DFT results

Sc3Pt4Al [P4/mmm]
functional: r²SCAN
ρλ figure of merit along the worst transport axis: 16.4 ×10⁻¹⁶ Ω m²

FeAt2 [Ibam]
functional: r2SCAN+rVV10
shortest Fe–At distance: 2.70 Å

AuBiAs2 [C2/m]
functional: r²SCAN
principal component of the electric field gradient at the bismuth site: -27.0 ×10²¹ V/m²
asymmetry parameter η of the Bi EFG tensor: 0.82
magnitude of the Bi quadrupole coupling constant: 276 MHz
highest nuclear quadrupole resonance frequency of bismuth: 43.3 MHz
principal component of the electric field gradient at the arsenic site: 7.17 ×10²¹ V/m²
asymmetry parameter η of the As EFG tensor: 0.94

CaMgGe2 [Pnma]
functional: r²SCAN
DOS at EF: 0.46 per eV per atom

NdCu4Ag [F-43m]
functional: r²SCAN
mean net atomic charge of Nd from Bader analysis: 1.46 e
mean net atomic charge of Cu from Bader analysis: -0.27 e
mean net atomic charge of Ag from Bader analysis: -0.38 e

Na2Mg(PO4)F [Pbcn]
functional: r2SCAN shifted to the HSE06 gap
refractive index in the long-wavelength limit: 1.51
high-frequency dielectric constant: 2.28
optical constant n at 589 nm: 1.52
double refraction at long wavelengths: 0.003
double refraction for 589 nm light: 0.003
Abbe number Vd: 84

Cs3Cd2GeBr9 [P-3m1]
functional: r2SCAN + SOC
SOC-induced valence-band spin splitting: 0.00 meV
spin-splitting coefficient αVB: 0.00 eV Å
conduction band spin-splitting energy: 0.00 meV
linear spin-splitting coefficient of the conduction band: 0.00 eV Å

KLiS [P4/nmm]
functional: r²SCAN
rate of change of the band gap with pressure: 163 meV/GPa
calculated band-gap deformation potential dE_g/d ln V: -5.00 eV
calculated logarithmic volume derivative of the minimum direct bandgap: -5.24 eV
bulk modulus: 30.6 GPa

BaMg2Ag [R3m]
functional: r²SCAN
Re(ε) at 633 nm: -7.7
Im(ε) at 633 nm: 5.2

Cs2KTlF6 [Fm-3m]
functional: r²SCAN
E_hull: 0.0 meV per atom
cohesive energy of the solid: 3.64 eV per atom
theoretical density: 4.99 g/cm³
E_form (SOC): -2.675 eV per atom

TiTa5Mn6 [Cmmm]
functional: r²SCAN
Re(ε) at 633 nm: 22
Im(ε) at 633 nm: 34

CrTa3(PO4)6 [R3]
functional: HSE06
calculated electronic band gap: 4.78 eV

La4RhAg [F-43m]
functional: r²SCAN
cell volume per atom: 29.5 Å³ per atom

Bi2MgMnSe4Br2 [C2/m]
functional: r2SCAN+rVV10
hole effective mass along the a axis: 0.49 mₑ
effective hole mass parallel to b: 0.56 mₑ
hole eff. mass (c direction): 3.8 mₑ

Sr2HgAs2 [Cmc2_1]
functional: HSE06
calculated smallest direct gap: 0.70 eV
calculated Eg^SOC: 0.65 eV
calculated minimum vertical band gap in the presence of SOC: 0.65 eV

K2InPuO6 [Fm-3m]
functional: r2SCAN+U
K 3p electron count per atom (filled states): 6.0
occupied K 3p band center relative to the valence band maximum: -11.32 eV
In 5s electron count per atom (filled states): 0.6
occupied In 5s band center relative to the valence band maximum: -5.37 eV
In 5p electron count per atom (filled states): 0.7
occupied In 5p band center relative to the valence band maximum: -3.27 eV